orthorhombic (Pca2_1) Hf0.5Zr0.5O2(001) ferroelectric capacitor with Ti-terminated TiN(111) electrodes at zero bias, 8 cation planes thick, ordered alloy, rock-salt TiN strained to fit the film, abrupt single-domain model, polarization counted from cubic fluorite, with Zr in place of all the outermost cations at its top interface by RPBE on r2SCAN+rVV10 geometries (remark: not checked against measurements; electrons in the film probably pin an interface's barrier) => difference between the polarities in the two interfaces' mean electron barrier (polarized up minus down) -0.07 eV
MFM capacitor of tetragonal (P4mm) PbTiO3 (001) with its Ni-terminated NiAl(001) top and bottom electrodes shorted, 16 cation planes thick, ending in TiO2 below and PbO above, CsCl-type NiAl strained to fit the film, abrupt single-domain model by r2SCAN+rVV10 (remark: not checked against measurements; carriers spilled into the film in r2SCAN+rVV10, so barriers and fields reflect a pinned band edge, not the interface) => difference between the polarities in the two interfaces' mean electron barrier (polarized up minus down) 0.52 eV, voltage on the top electrode that makes both polarities equally stable (to first order) 0.42 V
MFM capacitor of tetragonal (P4mm) PbTiO3 (001) with its Ru-terminated RuAl(001) top and bottom electrodes shorted, 16 cation planes thick, ending in TiO2 below and PbO above, CsCl-type RuAl strained to fit the film, abrupt single-domain model by r2SCAN+rVV10 (remark: not checked against measurements; the electrode is strained by up to 8.0%; carriers spilled into the film in r2SCAN+rVV10, so barriers and fields reflect a pinned band edge, not the interface) => difference between the polarities in the two interfaces' mean electron barrier (polarized up minus down) 0.60 eV, voltage on the top electrode that makes both polarities equally stable (to first order) -0.25 V